Relaxed structures from a DFT study of these cases:
- an O vacancy with added 2 H near the interface of amorphous HfO2 on amorphous InGaZnO4
- an O vacancy near the interface of amorphous HfO2 on amorphous InGaZnO4

They can include metastable forms and reference structures, such as a clean host or a free molecule. Learned potentials proposed many of the starting structures, and made any amorphous part.

A periodic cell (Ga20H2Hf40In20O159Zn20), relaxed in r2SCAN:
261
Lattice="11 0 0 0 11 0 0 0 26.3517" pbc="T T T"
O 7.808 1.024 0.012
O 6.051 8.347 0.095
In 1.728 9.289 0.157
O 5.175 0.014 0.4
O 4.227 5.708 0.505
H 10.04 4.893 0.572
O 3.411 8.246 0.686
In 9.4 2.239 0.839
Ga 1.292 4.187 0.844
Zn 5.289 1.961 0.973
O 9.936 5.782 0.96
O 0.135 7.96 1.005
H 1.538 5.625 1.468
O 7.617 9.764 1.491
Zn 7.039 7.608 1.654
O 7.093 5.471 1.784
In 4.834 9.526 1.787
O 0.769 10.253 1.776
In 1.951 0.963 1.927
In 9.692 9.647 1.864
Zn 7.293 0.574 2.083
O 6.748 2.441 2.247
O 1.173 2.975 2.234
O 3.795 1.949 2.251
In 3.69 6.555 2.371
Ga 0.454 6.83 2.382
O 8.801 7.574 2.489
O 9.313 0.83 2.57
Ga 8.777 5.575 2.631
O 9.287 3.683 2.672
O 5.406 7.758 2.813
Zn 6.086 4.132 2.893
O 3.192 10.287 2.87
O 1.924 7.657 3.047
O 4.386 4.779 3.444
O 5.902 10.787 3.372
Zn 3.089 3.243 3.467
Ga 1.56 9.519 3.581
O 10.51 5.94 3.658
Zn 4.254 0.696 3.797
Zn 8.159 2.482 3.848
In 0.126 3.885 3.884
O 10.495 9.322 3.903
O 1.259 0.633 4.056
O 7.865 5.979 4.466
In 10.235 0.437 4.604
In 9.223 7.731 4.633
O 1.978 4.17 4.726
In 5.861 7.335 4.812
O 6.731 3.357 4.928
O 3.73 6.897 4.88
Ga 6.884 10.442 4.869
O 7.393 8.73 5.084
O 8.187 0.769 5.197
O 10.227 2.642 5.241
O 3.696 1.806 5.269
O 2.062 9.404 5.414
In 3.718 4.927 5.627
Ga 7.333 4.837 5.842
Zn 5.386 2.252 6.043
In 2.015 0.641 6.095
Ga 3.049 8.036 6.135
O 5.927 0.176 6.274
O 5.752 5.733 6.261
O 10.988 10.769 6.497
O 9.986 7.571 6.552
O 4.822 8.499 6.69
Zn 0.468 8.832 6.846
Ga 10.666 3.095 6.992
Ga 7.757 1.065 7.085
O 8.365 4.927 7.37
O 1.91 7.453 7.433
O 0.106 4.807 7.475
Ga 4.905 10.183 7.458
O 1.021 1.945 7.638
O 3.353 4.546 7.628
Ga 9.783 6.129 7.638
O 6.466 2.329 7.656
O 3.151 10.72 7.683
O 9.206 2.216 7.791
Zn 5.613 7 7.768
O 8.462 10.632 8.015
Zn 1.78 5.628 8.131
In 10.401 0.424 8.458
O 7.262 7.29 8.713
In 7.798 3.526 8.926
O 0.618 9.562 8.856
O 5.773 10.45 9.027
Zn 2.041 2.292 9.199
Ga 4.231 4.556 9.321
O 4.554 6.481 9.288
In 7.594 9.232 9.258
Ga 2.406 10.02 9.261
Zn 5.507 1.415 9.435
O 10.296 6.701 9.371
O 3.953 2.685 9.581
O 3.672 8.929 10.011
O 6.107 4.505 10.061
Ga 10.923 8.364 10.106
O 2.446 5.409 10.153
O 2.183 0.479 10.309
O 7.18 1.993 10.254
O 10.085 0.953 10.436
O 9.034 3.993 10.593
In 6.365 6.626 10.578
Ga 3.184 7.167 10.563
O 9.293 9.062 10.624
Ga 9.658 5.71 10.806
O 1.355 2.759 10.986
O 1.425 7.919 11.1
O 6.512 8.8 11.102
Ga 4.939 9.859 11.121
In 8.266 0.634 11.337
O 5.112 0.68 11.333
Zn 0.651 0.613 11.561
In 3.423 1.832 11.597
Zn 6.759 3.34 11.709
Ga 1.731 4.414 11.668
O 8.206 6.443 11.655
O 0.02 5.213 11.934
O 4.573 6.762 11.918
O 3.522 3.91 12.17
In 9.859 3.209 12.424
In 8.587 8.448 12.563
O 0.311 9.958 12.584
O 4.235 9.416 12.79
O 7.917 2.155 12.884
Ga 4.489 5.227 12.897
Ga 1.067 8.324 12.979
O 8.118 10.51 13.049
O 10.778 1.557 13.22
O 6.212 4.527 13.178
O 2.668 1.008 13.35
O 10.403 7.482 13.382
O 2.02 6.679 13.468
Zn 5.513 8.224 13.468
O 1.203 3.916 13.614
Zn 7.783 5.796 13.722
O 7.221 7.626 13.863
Zn 10.232 10.719 13.926
O 9.393 4.582 13.995
Hf 0.226 5.71 14.132
Zn 3.281 10.305 14.158
Hf 1.429 2.112 14.455
Hf 7.43 0.963 14.62
O 4.264 5.493 14.734
O 1.856 8.838 14.757
O 5.662 2.244 15.056
Hf 2.994 7.102 15.275
O 4.708 8.192 15.314
Hf 5.691 4.221 15.385
O 8.97 10.874 15.412
O 0.674 0.306 15.536
O 8.438 2.352 15.722
O 7.35 5.21 15.711
O 6.09 10.816 15.711
O 2.881 2.599 15.846
O 0.102 2.788 15.94
O 1.652 5.626 15.853
O 10.202 6.005 15.923
O 3.358 10.704 16.068
Hf 9.196 4.256 16.197
Hf 4.515 1.251 16.497
Hf 10.011 1.145 16.577
Hf 5.834 9.027 16.748
Hf 1.303 9.716 16.695
O 7.513 8.038 16.915
O 2.403 7.827 17.146
O 10.804 8.247 17.133
O 5.381 4.256 17.327
Hf 0.6 6.399 17.449
Hf 1.757 3.337 17.463
O 10.88 4.324 17.663
O 10.46 10.585 17.838
O 5.087 7.378 17.898
O 5.833 1.444 18.02
O 8.31 4.589 17.978
Hf 6.738 6.08 18.12
Hf 9.031 8.74 18.12
O 9.324 1.972 18.309
O 3.455 2.257 18.256
O 2.236 10.233 18.345
O 5.089 9.889 18.51
O 1.014 1.958 18.646
O 2.109 5.115 18.569
O 7.945 10.382 18.557
Hf 3.538 8.467 18.983
Hf 5.2 3.195 19.125
O 8.11 7.16 19.178
Hf 9.812 3.778 19.307
O 10.58 6.094 19.328
Hf 9.643 0.415 19.634
Hf 2.538 0.819 19.648
Hf 6.287 0.221 19.717
O 5.837 5.26 19.69
O 1.65 7.739 19.677
O 9.962 8.873 19.982
O 6.827 2.481 20.129
O 4.537 1.239 20.355
Hf 1.374 5.737 20.373
O 0.485 0.152 20.612
O 8.634 4.777 20.568
O 4.245 7.553 20.645
O 2.972 9.884 20.599
O 9.671 2.191 20.777
O 4.138 3.802 20.769
O 0.412 4.013 20.763
O 8.075 0.165 20.908
Hf 9.248 6.706 20.893
Hf 0.796 9.095 21.011
O 2.245 1.969 21.353
O 5.962 9.879 21.407
Hf 4.651 5.676 21.562
Hf 7.5 3.514 21.7
O 0.149 7.012 21.754
Hf 0.368 2.21 21.862
O 7.867 7.809 21.851
O 2.533 5.901 21.992
Hf 4.164 9.172 22.224
Hf 4.103 2.28 22.278
O 6.489 5.175 22.285
Hf 7.86 9.775 22.369
O 2.069 8.656 22.588
O 10.028 9.559 22.566
O 4.02 0.152 22.795
O 6.133 2.378 22.826
O 8.943 5.665 22.891
O 5.079 7.336 23.096
O 4.15 4.243 23.205
O 8.65 2.931 23.262
O 0.618 0.813 23.449
Hf 1.509 6.946 23.444
Hf 7.163 6.729 23.525
O 0.346 3.371 23.578
O 8.471 0.147 23.953
O 7.215 8.764 24.091
O 3.192 2.025 24.188
Hf 9.692 4.434 24.294
Hf 10.35 10.467 24.327
O 6.077 0.286 24.498
O 3.904 9.219 24.522
Hf 7.252 1.98 24.554
O 0.032 6.063 24.621
O 2.921 6.306 24.69
Hf 4.081 0.206 24.819
O 0.558 8.676 24.83
Hf 1.211 2.071 25.007
O 5.831 5.77 24.956
Hf 4.142 4.335 25.165
O 8.369 6.368 25.249
Hf 4.508 7.391 25.384
O 5.586 2.95 25.653
O 8.317 3.589 25.665
Hf 10.03 7.375 25.773
O 9.252 9.318 25.849
Hf 7.193 10.026 25.756
O 10.694 0.977 25.871
O 2.477 3.498 26.041
O 2.332 0.381 26.081
O 10.863 3.588 26.164
Zn 7.079 5.012 26.277

A periodic cell (Ga20H2Hf40In20O159Zn20, charge +2), relaxed in r2SCAN:
261
Lattice="11 0 0 0 11 0 0 0 26.3517" pbc="T T T"
O 7.835 0.979 0.083
O 6.062 8.332 0.122
In 1.803 9.297 0.147
O 4.502 5.57 0.365
O 5.206 0.013 0.455
Ga 0.957 4.41 0.74
O 3.445 8.167 0.657
In 9.437 2.183 0.802
O 10.434 5.596 0.922
Zn 5.298 1.961 0.97
O 0.312 7.971 1.091
Zn 7.029 7.482 1.618
O 7.648 9.702 1.562
O 7.197 5.379 1.699
H 1.942 5.474 1.694
In 9.748 9.704 1.738
In 1.93 1.045 1.83
In 4.841 9.48 1.788
O 0.831 10.284 1.819
In 3.65 6.431 2.004
Zn 7.27 0.547 2.063
O 1.103 3.041 2.123
O 3.755 2.031 2.214
Ga 9.017 5.437 2.182
O 6.674 2.428 2.342
O 8.863 7.381 2.318
O 9.34 0.746 2.607
O 9.285 3.585 2.631
Ga 0.252 7.252 2.751
O 5.309 7.648 2.765
Zn 6.123 4.225 2.9
O 3.216 10.351 2.855
Zn 3.011 3.516 3.115
O 2.042 7.668 3.183
O 5.859 10.818 3.363
O 4.407 4.895 3.453
Ga 1.599 9.694 3.604
Zn 4.236 0.815 3.746
O 10.453 5.895 3.7
O 10.613 8.892 3.722
Zn 8.046 2.519 3.839
In 0.114 3.884 3.818
H 2.506 7.321 4.043
O 1.213 0.623 4.074
O 7.558 6.011 4.542
In 10.186 0.572 4.6
O 1.984 4.101 4.631
In 9.012 7.559 4.561
In 5.693 7.253 4.762
Ga 6.84 10.424 4.834
O 6.657 3.332 5.001
O 3.486 6.922 5.027
O 7.265 8.688 4.965
O 8.142 0.765 5.182
O 10.213 2.688 5.224
O 3.682 1.715 5.356
O 2.034 9.426 5.442
In 3.576 4.903 5.643
Ga 7.168 4.843 5.905
In 1.989 0.617 6.116
Zn 5.351 2.188 6.075
O 5.946 0.134 6.292
O 5.542 5.686 6.298
Ga 2.984 8.115 6.333
O 10.895 10.755 6.425
O 9.863 7.536 6.478
O 4.789 8.496 6.711
Zn 0.319 8.815 6.803
Ga 10.613 3.101 6.991
Ga 7.7 1.027 7.084
O 8.267 4.92 7.38
O 0.019 4.817 7.46
O 1.77 7.492 7.519
Ga 4.888 10.184 7.477
O 0.966 1.923 7.61
O 3.208 4.535 7.634
Ga 9.679 6.137 7.625
O 6.431 2.302 7.672
O 3.111 10.655 7.679
O 9.158 2.199 7.758
Zn 5.572 6.988 7.775
O 8.429 10.603 7.998
Zn 1.666 5.648 8.204
In 10.351 0.414 8.433
O 7.223 7.285 8.689
O 0.546 9.587 8.813
In 7.76 3.501 8.941
O 5.759 10.466 9.025
Zn 1.992 2.294 9.18
Ga 4.161 4.559 9.314
O 4.493 6.467 9.267
O 10.241 6.713 9.338
In 7.548 9.225 9.264
Ga 2.342 10 9.278
Zn 5.47 1.424 9.463
O 3.909 2.69 9.544
O 6.069 4.5 10.025
O 3.641 8.929 9.99
O 2.383 5.426 10.146
Ga 10.869 8.383 10.081
O 2.121 0.489 10.27
O 7.153 1.978 10.27
O 10.066 0.96 10.395
O 9.006 4.001 10.574
In 6.322 6.617 10.58
Ga 3.143 7.173 10.566
O 9.245 9.083 10.6
Ga 9.616 5.722 10.795
O 1.331 2.782 10.954
O 1.382 7.961 11.054
O 6.458 8.792 11.07
Ga 4.895 9.856 11.128
O 5.03 0.681 11.309
In 8.296 0.674 11.37
Zn 0.619 0.633 11.561
In 3.364 1.852 11.585
O 8.172 6.473 11.626
Zn 6.74 3.356 11.717
Ga 1.692 4.428 11.678
O 10.98 5.231 11.915
O 4.533 6.762 11.885
O 3.498 3.933 12.13
In 9.841 3.252 12.45
O 0.24 9.957 12.544
In 8.576 8.475 12.567
O 4.201 9.413 12.79
O 7.914 2.189 12.882
Ga 4.457 5.242 12.894
Ga 1.041 8.344 12.963
O 8.014 10.517 13.017
O 10.756 1.569 13.186
O 6.188 4.557 13.15
O 2.607 1.009 13.318
O 1.999 6.702 13.421
O 10.376 7.5 13.361
Zn 5.508 8.272 13.497
O 1.165 3.928 13.592
Zn 7.754 5.817 13.744
O 7.207 7.646 13.85
O 9.37 4.617 13.992
Zn 10.28 10.728 13.966
Hf 0.205 5.742 14.132
Zn 3.26 10.331 14.159
Hf 1.41 2.128 14.467
Hf 7.405 0.971 14.619
O 4.247 5.518 14.72
O 1.834 8.864 14.728
O 5.642 2.258 15.048
Hf 2.981 7.143 15.25
O 4.703 8.221 15.322
Hf 5.666 4.237 15.39
O 8.956 10.878 15.378
O 0.654 0.315 15.514
O 8.414 2.357 15.722
O 7.332 5.22 15.71
O 6.08 10.832 15.719
O 2.865 2.615 15.838
O 1.636 5.673 15.81
O 0.068 2.786 15.925
O 10.187 6.019 15.92
O 3.334 10.737 16.06
Hf 9.191 4.261 16.199
Hf 4.521 1.261 16.511
Hf 9.982 1.149 16.572
Hf 1.307 9.738 16.71
Hf 5.848 9.035 16.766
O 7.528 8.049 16.921
O 2.407 7.855 17.126
O 10.812 8.259 17.131
O 5.366 4.253 17.319
Hf 0.608 6.41 17.438
Hf 1.769 3.34 17.48
O 10.897 4.335 17.642
O 10.478 10.602 17.831
O 5.1 7.396 17.896
O 5.855 1.453 18.027
O 8.321 4.6 17.974
Hf 6.768 6.1 18.11
Hf 9.05 8.75 18.131
O 9.338 1.985 18.309
O 3.471 2.254 18.254
O 2.249 10.252 18.354
O 2.13 5.128 18.54
O 5.108 9.909 18.52
O 7.97 10.4 18.568
O 1.026 1.982 18.68
Hf 3.557 8.481 18.986
Hf 5.228 3.201 19.123
O 8.138 7.164 19.177
Hf 9.847 3.787 19.303
O 10.613 6.095 19.322
Hf 9.667 0.431 19.643
Hf 6.316 0.238 19.733
Hf 2.555 0.83 19.669
O 5.855 5.277 19.67
O 1.683 7.746 19.679
O 9.997 8.87 19.981
O 6.846 2.478 20.154
O 4.558 1.251 20.368
Hf 1.416 5.739 20.362
O 0.501 0.158 20.623
O 8.662 4.78 20.557
O 4.287 7.585 20.643
O 2.989 9.901 20.612
O 4.159 3.815 20.749
O 0.451 4.013 20.741
O 9.672 2.214 20.786
O 8.117 0.152 20.933
Hf 9.29 6.703 20.885
Hf 0.819 9.098 21.023
O 2.272 1.97 21.392
O 5.989 9.905 21.446
Hf 4.72 5.693 21.534
Hf 7.572 3.5 21.71
O 0.195 7.002 21.754
O 7.915 7.811 21.85
Hf 0.383 2.227 21.871
O 2.589 5.91 21.974
Hf 4.186 9.195 22.22
Hf 4.136 2.31 22.271
O 6.557 5.18 22.251
Hf 7.892 9.76 22.389
O 2.097 8.659 22.607
O 10.069 9.534 22.579
O 4.021 0.199 22.829
O 6.18 2.374 22.862
O 9.018 5.639 22.889
O 5.102 7.371 23.08
O 4.193 4.257 23.154
O 8.707 2.906 23.293
Hf 1.564 6.92 23.425
O 0.615 0.804 23.475
O 0.399 3.376 23.55
Hf 7.314 6.679 23.538
O 8.52 0.105 24.021
O 7.286 8.712 24.134
O 3.282 2.13 24.292
Hf 9.712 4.413 24.374
Hf 10.405 10.403 24.351
O 6.132 0.243 24.54
Hf 7.304 1.946 24.549
O 3.957 9.239 24.534
O 0.146 5.993 24.63
O 2.993 6.287 24.703
Hf 4.142 0.226 24.83
O 5.958 5.79 24.829
O 0.617 8.617 24.874
Hf 1.203 2.071 25.01
Hf 4.027 4.258 25.105
Hf 4.633 7.366 25.224
O 8.54 6.287 25.294
O 5.606 2.984 25.693
O 8.279 3.526 25.683
Hf 7.253 9.963 25.787
Hf 10.2 7.245 25.88
O 9.32 9.241 25.926
O 10.785 0.819 25.959
O 10.808 3.352 26.014
O 2.292 3.686 26.007
O 2.401 0.381 26.099
Zn 6.849 4.79 26.234

A periodic cell (Ga20H2Hf40In20O159Zn20, charge +2), relaxed in r2SCAN:
261
Lattice="11 0 0 0 11 0 0 0 26.3517" pbc="T T T"
O 7.794 0.963 0.051
O 6.037 8.326 0.12
In 1.798 9.297 0.156
O 4.46 5.543 0.379
O 5.193 0.004 0.452
Ga 0.888 4.287 0.713
O 3.422 8.128 0.712
In 9.37 2.157 0.812
Zn 5.304 1.955 0.975
O 10.543 5.598 1.024
O 0.307 7.982 1.106
O 7.649 9.697 1.545
Zn 7.066 7.537 1.612
O 7.192 5.402 1.738
In 4.817 9.485 1.793
In 9.745 9.636 1.804
O 0.805 10.29 1.813
In 1.932 1.033 1.868
H 1.915 5.596 1.886
Zn 7.261 0.521 2.072
O 1.124 3.064 2.145
In 3.795 6.422 2.075
O 3.767 2.012 2.226
O 6.708 2.408 2.312
O 8.893 7.421 2.288
Ga 8.974 5.487 2.358
Ga 0.613 6.7 2.368
O 9.292 0.827 2.586
O 9.297 3.634 2.66
O 5.377 7.678 2.783
Zn 6.175 4.169 2.932
O 3.192 10.337 2.86
Zn 3.046 3.449 3.201
O 1.919 7.765 3.235
O 5.863 10.786 3.38
O 4.447 4.859 3.457
Ga 1.525 9.686 3.604
O 10.541 5.926 3.682
Zn 4.234 0.77 3.763
Zn 8.128 2.456 3.83
In 0.119 3.858 3.866
O 10.415 9.34 3.89
H 2.433 7.387 4.02
O 1.234 0.669 4.071
O 7.75 6.027 4.488
In 9.199 7.649 4.517
In 10.194 0.436 4.595
O 2.007 4.161 4.633
In 5.812 7.302 4.77
Ga 6.873 10.422 4.848
O 6.72 3.363 4.95
O 3.564 6.957 4.957
O 7.367 8.702 4.968
O 8.165 0.766 5.193
O 10.227 2.645 5.239
O 3.713 1.756 5.331
O 2.042 9.449 5.443
In 3.64 4.957 5.616
Ga 7.282 4.87 5.845
Zn 5.396 2.215 6.044
In 2.008 0.652 6.111
O 5.653 5.729 6.237
O 5.963 0.151 6.287
Ga 3.032 8.13 6.277
O 9.954 7.553 6.472
O 10.96 10.792 6.485
O 4.833 8.513 6.692
Zn 0.389 8.845 6.822
Ga 10.643 3.096 6.991
Ga 7.737 1.043 7.086
O 0.077 4.818 7.436
O 8.327 4.935 7.359
O 1.853 7.491 7.494
Ga 4.914 10.198 7.473
O 1.014 1.959 7.619
O 6.465 2.327 7.647
O 3.3 4.562 7.6
Ga 9.75 6.144 7.601
O 3.143 10.682 7.675
O 9.189 2.211 7.778
Zn 5.604 6.993 7.759
O 8.458 10.618 8.005
Zn 1.73 5.647 8.165
In 10.386 0.424 8.451
O 7.246 7.297 8.687
O 0.589 9.58 8.832
In 7.787 3.52 8.925
O 5.784 10.478 9.024
Zn 2.019 2.302 9.194
Ga 4.204 4.567 9.304
O 4.529 6.48 9.257
O 10.275 6.711 9.33
In 7.577 9.234 9.258
Ga 2.38 10.016 9.27
Zn 5.491 1.433 9.457
O 3.936 2.702 9.547
O 6.099 4.511 10.016
O 3.668 8.938 9.993
O 2.419 5.421 10.124
Ga 10.903 8.374 10.084
O 2.152 0.495 10.279
O 7.176 1.99 10.253
O 10.09 0.958 10.411
O 9.029 4.002 10.568
In 6.346 6.632 10.573
Ga 3.169 7.177 10.55
O 9.276 9.074 10.596
Ga 9.64 5.723 10.783
O 1.348 2.782 10.965
O 1.411 7.942 11.064
O 6.488 8.806 11.071
Ga 4.921 9.864 11.131
O 5.06 0.691 11.311
In 8.303 0.681 11.362
Zn 0.646 0.621 11.569
In 3.39 1.857 11.594
O 8.195 6.47 11.618
Zn 6.764 3.363 11.706
Ga 1.713 4.434 11.667
O 0.004 5.235 11.908
O 4.553 6.767 11.877
O 3.51 3.938 12.137
In 9.867 3.247 12.438
In 8.592 8.47 12.557
O 0.267 9.951 12.552
O 4.228 9.422 12.794
O 7.925 2.189 12.876
Ga 4.473 5.25 12.889
Ga 1.058 8.333 12.966
O 8.05 10.519 13.014
O 6.2 4.555 13.145
O 10.765 1.562 13.189
O 2.624 1.006 13.322
O 2.013 6.692 13.434
O 10.391 7.494 13.362
Zn 5.523 8.271 13.504
O 1.171 3.921 13.591
Zn 7.769 5.811 13.732
O 7.222 7.64 13.84
O 9.381 4.609 13.985
Zn 10.275 10.722 13.955
Hf 0.215 5.732 14.132
Zn 3.269 10.323 14.161
Hf 1.415 2.122 14.462
Hf 7.413 0.969 14.615
O 4.257 5.515 14.718
O 1.845 8.854 14.736
O 5.647 2.254 15.041
Hf 2.987 7.129 15.261
O 4.706 8.214 15.323
Hf 5.674 4.231 15.382
O 8.96 10.877 15.381
O 0.659 0.308 15.519
O 8.42 2.354 15.718
O 7.337 5.215 15.701
O 6.086 10.829 15.716
O 2.868 2.611 15.837
O 1.639 5.658 15.821
O 0.077 2.784 15.925
O 10.19 6.013 15.918
O 3.344 10.726 16.065
Hf 9.188 4.26 16.197
Hf 4.516 1.261 16.502
Hf 9.989 1.147 16.572
Hf 1.299 9.725 16.706
Hf 5.835 9.04 16.77
O 7.513 8.049 16.916
O 2.4 7.843 17.133
O 10.804 8.252 17.132
O 5.368 4.249 17.315
Hf 0.601 6.402 17.442
Hf 1.757 3.335 17.473
O 10.883 4.327 17.646
O 10.458 10.593 17.835
O 5.085 7.39 17.9
O 5.836 1.443 18.028
O 8.309 4.599 17.973
Hf 6.746 6.093 18.112
Hf 9.036 8.744 18.125
O 9.325 1.984 18.304
O 3.457 2.254 18.254
O 2.238 10.238 18.353
O 2.114 5.12 18.548
O 5.093 9.897 18.533
O 7.951 10.391 18.571
O 1.014 1.962 18.659
Hf 3.538 8.471 18.991
Hf 5.207 3.195 19.119
O 8.116 7.159 19.172
Hf 9.822 3.792 19.303
O 10.592 6.083 19.323
Hf 9.639 0.432 19.635
Hf 6.291 0.227 19.736
Hf 2.535 0.822 19.659
O 5.836 5.267 19.674
O 1.662 7.737 19.685
O 9.975 8.838 19.983
O 6.826 2.471 20.143
O 4.535 1.242 20.37
Hf 1.392 5.73 20.367
O 0.471 0.149 20.616
O 8.644 4.782 20.573
O 2.964 9.892 20.616
O 0.432 3.999 20.738
O 4.266 7.576 20.654
O 9.645 2.211 20.781
O 4.141 3.807 20.753
O 8.094 0.142 20.932
Hf 9.266 6.714 20.881
Hf 0.792 9.09 21.029
O 2.246 1.96 21.381
Hf 4.691 5.683 21.538
O 5.961 9.9 21.454
Hf 7.534 3.497 21.701
O 0.17 6.986 21.76
O 7.872 7.799 21.847
Hf 0.357 2.216 21.861
O 2.564 5.899 21.982
Hf 4.154 9.19 22.226
Hf 4.104 2.298 22.269
O 6.526 5.177 22.261
Hf 7.866 9.75 22.387
O 2.073 8.644 22.61
O 10.05 9.513 22.57
O 3.986 0.185 22.84
O 6.143 2.359 22.843
O 8.985 5.654 22.912
O 5.074 7.375 23.105
O 4.17 4.247 23.162
O 8.662 2.904 23.285
Hf 1.533 6.908 23.434
O 0.598 0.784 23.46
O 0.36 3.358 23.549
Hf 7.28 6.677 23.545
O 8.499 0.087 24.01
O 7.285 8.693 24.138
O 3.236 2.122 24.289
Hf 10.378 10.386 24.349
Hf 9.674 4.4 24.36
O 6.107 0.212 24.518
Hf 7.256 1.939 24.543
O 3.9 9.234 24.582
O 0.112 5.981 24.652
O 2.962 6.279 24.711
Hf 4.121 0.226 24.842
O 5.929 5.776 24.849
O 0.601 8.6 24.876
Hf 1.167 2.031 24.996
Hf 4.019 4.234 25.111
Hf 4.593 7.356 25.242
O 8.526 6.258 25.348
O 5.56 2.926 25.66
O 8.234 3.519 25.676
Hf 7.239 9.957 25.781
O 10.759 0.791 25.93
Hf 10.182 7.266 25.887
O 9.307 9.219 25.921
O 10.733 3.308 26.004
O 2.256 3.687 26.013
O 2.382 0.386 26.114
Zn 6.917 4.869 26.25
